| Compound | Symmetry | Case | Method | Result |
|---|---|---|---|---|
| C2H4Sb4 | Cc, no. 9 | at 3 GPa | r2SCAN+D3(BJ) | crystal density 5.394 g/cm^3; mean nearest-neighbor separation 1.673 Å; minimum first-shell coordination distance d_min of Sb 1.830 Å; longest Sb–X distance (X = first-shell neighbor) 2.938 Å; dilatation ΔV/V -20.55 % |
| CaRuIn intermetallic | Pnma, no. 62 | - | r2SCAN meta-GGA | crystal density 6.466 g/cm^3; mean nearest-neighbor separation 2.831 Å; length of lattice vector a 7.360 Å; lattice parameter b 4.387 Å; average nearest-neighbor distance at the 9-coordinate Ru site 2.951 Å |
| Nb3MoAl2C2 (niobium molybdenum aluminum carbide) | P3m1, no. 156 | - | r2SCAN meta-GGA | crystal density 6.612 g/cm^3; mean nearest-neighbor separation 2.325 Å; length of lattice vector a 3.088 Å; lattice parameter c 13.77 Å; average nearest-neighbor distance at the 3-coordinate Mo site 2.117 Å |
| EuAuBi intermetallic | P63/mmc, no. 194 | - | DFT (PBEsol) | crystal density 11.60 g/cm^3; mean nearest-neighbor separation 2.994 Å; length of lattice vector a 4.818 Å; lattice parameter c 7.946 Å; average nearest-neighbor distance at the 3-coordinate Au site 2.782 Å |
| SrPtSbAs | Cm | - | DFT (PBEsol) | crystal density 8.277 g/cm^3; mean nearest-neighbor separation 2.728 Å; length of lattice vector a 9.111 Å; lattice parameter b 9.663 Å; lattice parameter c 9.029 Å; β (conventional cell) 104.6 ° |
| Zr2Ti2Si3 | C2/m | - | r2SCAN meta-GGA | crystal density 5.057 g/cm^3; mean nearest-neighbor separation 2.611 Å; length of lattice vector a 9.969 Å; lattice parameter b 3.664 Å; lattice parameter c 7.029 Å; β (conventional cell) 112.0 ° |
| TlSbSe | Cm | - | r2SCAN+rVV10 | crystal density 6.983 g/cm^3; mean nearest-neighbor separation 2.701 Å; length of lattice vector a 14.76 Å; lattice parameter b 4.308 Å; lattice parameter c 6.486 Å; β (conventional cell) 110.9 ° |
| Ca2NbO4 | I4/mmm | - | r2SCAN meta-GGA | crystal density 4.161 g/cm^3; mean nearest-neighbor separation 2.065 Å; length of lattice vector a 3.975 Å; lattice parameter c 11.98 Å; average nearest-neighbor distance at the 9-coordinate Ca site 2.676 Å |
| IrNi12Ga3 intermetallic | P4/mmm, no. 123 | - | r2SCAN meta-GGA | crystal density 10.23 g/cm^3; mean nearest-neighbor separation 2.495 Å; length of lattice vector a 3.562 Å; lattice parameter c 14.14 Å; average nearest-neighbor distance at the 12-coordinate Ir site 2.526 Å |
| Pt4Ni5 intermetallic | I4/m, no. 87 | - | DFT (PBEsol) | crystal density 15.45 g/cm^3; mean nearest-neighbor separation 2.498 Å; length of lattice vector a 9.295 Å; lattice parameter c 2.671 Å; average nearest-neighbor distance at the 13-coordinate Pt site 2.728 Å |
| Cs3SbO4 | Imm2, no. 44 | - | HSE06 hybrid DFT | crystal density 4.452 g/cm^3; mean nearest-neighbor separation 2.232 Å; length of lattice vector a 6.722 Å; lattice parameter b 9.206 Å; lattice parameter c 7.046 Å |
| Ce2PdGe | P21/m | - | DFT (PBEsol) | crystal density 8.241 g/cm^3; mean nearest-neighbor separation 2.813 Å; length of lattice vector a 5.942 Å; lattice parameter b 4.172 Å; lattice parameter c 7.992 Å; β (conventional cell) 110.9 ° |